Calculated properties

Formula & System & Method & Remark & Result \\
\hline
bare Ru(0001) & band of the bend of CH bonded to two C and Co (mixed with the C-C stretch of CH bonded to two C and Co; the 4th highest in wavenumber of 6 such; 2 modes per cell) at the reacting site after the step CoCp(CO)2 → Co(C5H5)(CO)* + CO*, 1.0 nm² cell & GGA-PBEsol & such values missed their lab check in r2SCAN+rVV10; the product may have lower forms & intensity-weighted mean harmonic frequency 985 1/cm \\
amorphous-phase Ga2O3 & Ga atom (bonded to 4 O; 1.57 Å from the defect) at an O vacancy with one H 2.9 Å away (charge -1; as H on metal; the missing O was bonded to 3 Ga; the metals nearest to the vacant site are Ga at 1.3 Å, Ga at 1.6 Å, Ga at 2.6 Å, Ga at 3.5 Å and Ga at 3.5 Å) & r²SCAN & not checked against measurements; a learned potential made the glass; metals trap two of the electrons; without the cell's charged background, about 0.2 eV higher per unit of positive charge; with the core hole its sign may differ & Ga 1s binding energy shift without final-state effects, relative to the Ga average in the defect-free film -0.17 eV; ΔE_B(Ga 1s, initial state) with respect to the same site in the defect-free cell -0.01 eV \\
aqueous conversion of [Bi(C3H4N2)2(H2O)6]³⁺ (distorted dodecahedral, singlet, ligand bound by 2 ring N, protonated at ring N ×2) to [Bi(C3H4N2)2(H2O)5]³⁺ (pentagonal bipyramidal, singlet, ligand bound by 2 ring N, protonated at ring N ×2) & balanced by liquid water; ligand, in any protonation state: pyrazole & ωB97M-V/SMD//B3LYP-D4 with no outer waters & not checked against measurements & standard Gibbs free energy change at 25 °C -7.3 kJ mol⁻¹ \\
heavily antimony-doped InP (F-43m, 1.2×10²¹ dopant atoms/cm³ on 6.25% of the phosphorus sites) & periodic array of neutral dopants, at the undoped r2SCAN+rVV10 lattice & r²SCAN & not checked against measurements & mean lattice strain Δa/a on cell relaxation 0.658 %; linear lattice strain per unit dopant concentration 5.37 Å³; calculated ΔE_g from dopant-induced strain only -0.115 eV \\
CH3CH(CH3)OH* dissociation to CH3CH(CH3)O* + H* on CH2CHCH2/Rh(111) with 3.0 CH2CHCH2 species/nm² & 1.01 nm² cell & optB88-vdW//rev-vdW-DF2 & the same calculation in rev-vdW-DF2 missed its lab check on clean surfaces' barriers; any barrier to entering the layer is left out & saddle-point energy with respect to the gaseous reactant -0.02 eV \\
gas-phase protolytic ligand exchange between NbI5 and (CH3)2NNH2 forming Nb(CH3N(CH3)NH)I4 and HI & - & transition-state theory with Eckart tunneling on PW6B95-D3(BJ)//ωB97X-D3(BJ) & the same calculation in ωB97M-V missed its lab check on rates; part of the path wasn't followed, so the barrier may be higher; overstated, as the saddle lies below the reactants & log₁₀[k_∞(100 °C)/(cm³ molec⁻¹ s⁻¹)] -16.0; log₁₀[k_∞(200 °C)/(cm³ molec⁻¹ s⁻¹)] -16.1; log₁₀[k_∞(300 °C)/(cm³ molec⁻¹ s⁻¹)] -16.1; log₁₀[k_∞(400 °C)/(cm³ molec⁻¹ s⁻¹)] -16.0 \\
a-InGaO (In:Ga = 3:1) & O atom (bonded to 2 In and 1 Ga; 3.23 Å from the defect) at interstitial H (charge -1; as H on metal; nearest metals In at 1.8 Å, In at 1.9 Å, Ga at 2.8 Å, In at 3.1 Å and In at 3.4 Å) & HSE06 on r2SCAN geometries & such values missed their lab check; a learned potential made the glass; usually not the lowest form at this charge & ¹⁷O quadrupolar coupling constant C_Q 5.22 MHz \\
(0001) surface of β-Si3N4 with OH and NH coverages of 6.0 and 6.0 nm⁻² & C atom (in C8H25N4Ti; bonded to 3 H and N; one of 8 alike) of reacted Ti(NMe2)4 (turned into C8H25N4Ti (with H from the slab, on O)), coverage 0.67 per nm² & HSE06 ΔSCF on r2SCAN+rVV10 geometries & its lab check passed, but had no case like this; the surface is metastable, as it has a lower form; other products may be lower & binding energy E_b of the carbon 1s level with respect to the vacuum level of the surface without adsorbates (calibrated to one measured line) 290.78 eV \\